Calculated properties

Formula	Space group	Case	Functional	Remark	Result	measured
TiMoRu₂ intermetallic	P4/mmm, no. 123	-	WC	doubtful: the average over energy may be far from the value at the Fermi level itself, and can even change the other way	density of states within about 0.2 eV of the Fermi level 0.749 states/eV per atom	-
zinc-blende beryllium selenide	F4̄3m, no. 216	-	PBEsol	-	hole mass (harmonic mean over directions) 0.350 m_e	-
Ga₂Al₂NP₃	P3m1, no. 156	-	r²SCAN	-	volume 17.7 Å³ per atom	-
chalcopyrite silver aluminium telluride	-	under biaxial strain of -3% in the (100) plane	HSEsol	-	calculated smallest direct gap 2.037 eV	unstrained AgAlTe2 (chalcopyrite, I-42d): band gap = 2.27 eV (direct)
lanthanum zirconium nitride La₄ZrN₅	I4/m, no. 87	-	HSE06	-	density of states within about 0.2 eV of the Fermi level 0.159 states/eV per atom	-
Fe₃Ni₇ intermetallic	C2/m, no. 12	under biaxial strain of +3% in the (001) plane	PBEsol	doubtful: the average over energy may be far from the value at the Fermi level itself, and can even change the other way	density of states within about 0.2 eV of the Fermi level 0.877 states/eV per atom	-
cesium tin bromide CsSn₂Br₅	I4/mcm, no. 140	-1.5% [110] uniaxial strain	CHGNet 0.3.0 (machine-learned potential)	-	energy relative to the unstrained cell 0.224 meV/atom; uniaxial stress, positive in tension -0.109 GPa	-
ZnTiGa2	P4/mmm	on the lattice of MgTiGa2	optB88-vdW	-	calculated band gap 0.00 eV	-